First-principles data

| Crystal | Space group | Case | Functional | Remark | Result |
|---|---|---|---|---|---|
| Mo2N3W | C2/m, #12 | [001] axis strained uniaxially by -2.4% | GGA-PBEsol | - | longest distance from W to its first shell of neighbours 2.148 Å; mean transverse strain 0.718 % |
| MoSi8W3 | P2/m, #10 | ε_biax = -1.2% in the (010) plane | GGA-PBEsol | - | longest distance from W to its first shell of neighbours 2.608 Å; strain normal to the (010) plane 0.427 % |
| Si2TiW | Imm2, #44 | - | GGA-PBEsol | - | longest distance from W to its first shell of neighbours 3.086 Å |
| MoSi6W2 | C2/m, #12 | ε_biax = -1% in the (001) plane | GGA-PBEsol | - | longest distance from W to its first shell of neighbours 2.618 Å; strain normal to the (001) plane 0.367 % |
| Bi2O8TiW | C2, #5 | [010] axis strained uniaxially by +1.2% | GGA-PBE | - | longest distance from W to its first shell of neighbours 1.890 Å; mean transverse strain -0.177 % |
| MoSSe3W | Pmn21, #31 | - | PBE+D3(BJ) | - | longest distance from W to its first shell of neighbours 2.530 Å |
| TiWO5 | Amm2 | -1.2% biaxial strain in the (010) plane | GGA-PBE | - | longest distance from W to its first shell of neighbours 2.005 Å; strain normal to the (010) plane 0.640 % |
| Al4Ni2W3 | C222, #21 | - | GGA-PBEsol | - | longest distance from W to its first shell of neighbours 3.111 Å |
| Mo5NbW | Fmm2, #42 | [001] axis strained uniaxially by +1.6% | GGA-PBEsol | - | longest distance from W to its first shell of neighbours 2.738 Å; mean transverse strain -0.486 % |
| B4Mn3W3 | Amm2, #38 | [001] axis strained uniaxially by +1% | GGA-PBEsol | - | longest distance from W to its first shell of neighbours 2.334 Å; mean transverse strain -0.249 % |
| Mo2W5 | Fmmm, #69 | - | r²SCAN | - | longest distance from W to its first shell of neighbours 2.744 Å |
| Mo2TaW5 | Pm, #6 | ε_biax = +1% in the (010) plane | GGA-PBEsol | - | longest distance from W to its first shell of neighbours 2.810 Å; strain normal to the (010) plane -0.847 % |
| WO3 | Pm-3m | -0.8% biaxial strain in the (110) plane | LDA | doubtful | longest distance from W to its first shell of neighbours 1.880 Å |
| AgInO8W2 | P2/c, #13 | ε_biax = -1.6% in the (001) plane | r²SCAN | - | longest distance from W to its first shell of neighbours 2.195 Å; strain normal to the (001) plane 1.285 % |
| W3MoN4 | Pmm2 | +1.6% biaxial strain in the (100) plane | GGA-PBE | - | longest distance from W to its first shell of neighbours 2.251 Å; strain normal to the (100) plane -0.978 % |
| PbS2Se2W | P2/m, #10 | [001] axis strained uniaxially by -0.8% | rev-vdW-DF2 | - | longest distance from W to its first shell of neighbours 2.511 Å; mean transverse strain 0.305 % |